r2SCAN+rVV10 run on Sn4Cd4AgRh4Li3 (space group No. 111) (remark: the magnetic order is undecided) finished: net spin moment = 0.00 μ_B/atom
the study of a defect (r2SCAN, against HSE06's band edges) run on Be4BPS4 (space group R3m), Li on Be's site finished: ΔHf of the defect at EF = E_VBM + Eg/2 in its most favorable growth limit = -0.13 eV
r2SCAN run on Ti12Zn5MgO30 (space group No. 1) finished: net spin moment = 0.00 μ_B/atom
r2SCAN run on thorium digermanide (ThGe2) (space group No. 63), elements: metals finished: formation energy E_f of the most favorable swap defect between two different elements = 2.94 eV